1. Mg monomer on Nb(110): transition-state theory on PBEsol with r2SCAN+rVV10's prefactor (remark: the same calculation in r2SCAN+rVV10 missed its lab check on barriers) adatom hop rate per path along the easy diffusion direction at 25 °C 4e+10 s⁻¹
2. α-PbO2-type TiO2 with 1 Sc for Ti and 1 Cl for O in 16 formula units, lowest arrangement found, stress-free: PBEsol (remark: the same calculation in r2SCAN+rVV10 missed its lab check; the rutile cell can't hold a distortion that may lower it; these methods wrongly put other TiO2 phases below rutile; the α-PbO2-type cell's phonons weren't tested) total-energy difference (this phase minus rutile) 0.0 meV per formula unit
3. reaction of Ga(CH₃)₃ with CH₃CH₂OH to form Ga(CH₃CH₂O)(CH₃)₂ and CH₄ in the gas phase: ωB97X-D3(BJ) reaction entropy ΔSr (298 K, 1 bar) -22.1 J/(mol K), ΣZPE(products) − ΣZPE(reactants) 0.2 kJ mol⁻¹
4. MFM capacitor of tetragonal (P4mm) PbTiO₃ (001) with its Co-terminated CoAl(001) top and bottom electrodes shorted, 16 cation planes thick, ending in TiO2 below and PbO above, CsCl-type CoAl strained to fit the film, abrupt single-domain model, at the top electrode: spin-polarized r2SCAN+rVV10 on geometries relaxed without spin (remark: the same calculation in r2SCAN+rVV10 missed its lab check; carriers spilled into the film in r2SCAN+rVV10, so barriers and fields reflect a pinned band edge, not the interface; sensitive to spin; includes any change in the interface's bonding) change in electron Schottky barrier height on polarization reversal (P away from minus toward the electrode) 0.47 eV
5. rearranged form of amorphous HfO2 with F, then modified (added HF: 5.0 per nm²), recoil ejection of H from the surface, kick along the outward normal to the H atom, which has 1 H-F bond to the surface and lies 2.36 Å below the highest atom, 1.19 nm² cell at 0 K: PBEsol on r2SCAN geometries (remark: not checked against measurements; a learned potential made the glass) vertical dissociation energy for removing a neutral hydrogen atom at fixed geometry 6.17 eV
6. polar orthorhombic HfO₂ (space group Pca2_1) with 6.25% of the cations replaced by Mg and 12.5% by Nb, stress-free, one quasi-random Hf26Nb4Mg2O64 cell: HSE06 (remark: not checked against measurements) a-axis length 5.240 Å, unit-cell edge b 5.004 Å, c-axis lattice constant 5.044 Å
7. beta-silicon nitride, pair made of a hafnium-on-silicon substitution and a magnesium-on-silicon substitution (HfSi–MgSi), in its lowest form at each charge: HSE06 (remark: not checked against measurements) Ω_rel for q = -2 with EF at the valence-band maximum 20.9 Å3, defect relaxation volume in charge state -2 at EF = E_CBM 16.5 Å3, linear strain dependence of the formation energy under in-plane biaxial tension on (001), defect charge -2, Fermi level pinned at the valence band edge -377 meV/%, strain sensitivity of the defect formation energy under [100] uniaxial tensile stress, signed minimum over orientations (q = -2, Fermi level at VBM) -215 meV/%, upper limit over orientations of the formation energy vs. tensile strain slope, uniaxial stress along [100], charge -2, Fermi energy at the valence band edge -27 meV/%
8. gas-phase oxidative addition MoHCp(CO)2 + Si2H6 → MoH(SiH3)2Cp(CO)2: ωB97M-V//ωB97X-D3(BJ) (remark: this method missed its lab check on transition metals' reaction enthalpies) ΔH_rxn at 298 K -170.5 kJ mol⁻¹, Gibbs free energy of the products relative to the reactants at 100 °C and 1 bar -104.4 kJ mol⁻¹, Gibbs free energy of the products relative to the reactants at 200 °C and 1 bar -86.3 kJ mol⁻¹, Gibbs free energy of the products relative to the reactants at 300 °C and 1 bar -68.4 kJ mol⁻¹, Gibbs free energy of the products relative to the reactants at 400 °C and 1 bar -50.5 kJ mol⁻¹
9. intermediate in the aqueous cleavage of the Si-O bond of Si(OSiH3)(CH3)2-OSiH3 (a cluster model of a low-k organosilicate) by HF2⁻ with NH4⁺, 3 further explicit waters, etchant at 1 mol/L, its parts already together, associative path; at this point: adduct: B3LYP-D4/C-PCM Si–O distance to the leaving group 1.895 Å, length of the new Si-F bond 1.824 Å, angle θ between the newly formed bond and the bond to the leaving group (LG) 173 °
10. a-InGaZnO (In:Ga:Zn = 1:1:4), H atom (neighbours Zn at 1.81 Å (which has 4 O), Ga at 1.85 Å (5 O), Zn at 2.22 Å (4 O); nearest O at 2.44 and 2.53 Å) at interstitial H (charge -1; as H on metal; nearest metals Zn at 1.8 Å, Ga at 1.8 Å, Zn at 2.2 Å, Zn at 2.5 Å and Zn at 2.7 Å): LAK on r2SCAN geometries (remark: such values missed their lab check, which had only other elements; a learned potential made the glass; usually not the lowest form at this charge; the sign means little, as η is near 1) C_Q(²H) -0.032 MHz, quadrupole asymmetry parameter η 0.89
11. amorphous In-Ga-Zn oxide (In:Ga:Zn = 2:1:3), O atom (bonded to 3 In and 1 Zn; 3.04 Å from the defect) at an O vacancy holding two H (charge 0; as two H on metals; the missing O was bonded to 2 In and 2 Zn; nearest metals In at 2.2 Å, In at 2.2 Å, Zn at 2.4 Å, Zn at 3.1 Å and Zn at 3.1 Å): LAK on r2SCAN geometries (remark: such values missed their lab check; a learned potential made the glass) C_Q(¹⁷O) 2.05 MHz
12. lone C atom on free-standing monolayer h-BN with a four-atom defect hole consisting of one B site and its three neighbouring sites, at the transition state for passing through: r2SCAN+rVV10 (remark: bonds of the sheet break open; the top is no saddle, but the path's highest minimum) distance along the surface normal from the sheet mid-plane 0.12 Å, Bader charge on C -1.48 e, C magnetic moment integrated in the PAW sphere 0.82 μ_B, minimum interatomic distance d_min between guest carbon and the sheet's boron 1.49 Å, max. atomic displacement (sheet) 0.34 Å, sheet deformation energy 1.42 eV